Computed values

With r²SCAN on HSE06 geometries, we obtain for a Ga_Zr-Si_Zr pair in m-ZrO2 (charge 0, spin 1/2, about C1 symmetry, nucleus: O with 1 O at 2.13 Å and 3 Zr at 2.16 to 2.22 Å, with the most spin) (remark: a lower, rearranged state exists) a quadrupole coupling eQVzz/h of ¹⁷O of -7.46 MHz and a net spin on the atom (in its Voronoi cell) of 0.538 electrons.

Calculations on a N_O-Sc_Hf pair in orthorhombic HfO2 (space group Pca2_1, #29) (charge +3, spin 1/2, on the O site with 3 Hf at a mean 2.10 Å, about C1 symmetry, nucleus: O with 1 N at 1.34 Å, 1 Sc at 2.14 Å and 2 Hf at 2.36 to 2.81 Å, 1.34 Å from the atom with the most spin) with r²SCAN on HSE06 geometries (remark: the electron may be partly the host's own) yield a quadrupole coupling eQVzz/h of ¹⁷O of -12.0 MHz and a net spin on the atom (in its Voronoi cell) of 0.189 electrons.

Calculations on a Hf_Al-Y_Al pair in alpha-Al2O3 (charge 0, spin 1/2, about C3 symmetry, nucleus: O with 2 Al at 1.83 to 1.85 Å, 1 Hf at 2.14 Å and 1 Y at 2.28 Å, 2.14 Å from the atom with the most spin, mean of 3 alike) with r²SCAN on HSE06 geometries yield a quadrupole coupling eQVzz/h of ¹⁷O of -3.26 MHz and a net spin on the atom (in its Voronoi cell) of 0.048 electrons.